First-principles data

MgPd2Sb (110) in Fm-3m, 9.1 Å thick film by r2SCAN+SOC => surface energy 0.73 J m-2